DFT results

Compound & Space group & experiment & Theory & Result \\
\hline
Y$_2$C electride & - & - & r2SCAN+rVV10 & largest atomic moment 0.02 μB; magnetisation 0.05 T; size of the spin polarisation at Fermi level 7 % \\
ZrTe$_5$ & Cmcm, orthorhombic & density = 6.102 g/cm³ (X-ray lattice constants) & r²SCAN & density 5.64 g/cm³; energy above competing phases -36 meV/atom; cohesive energy 3.42 eV/atom; states at Fermi level 0.02 per eV per atom \\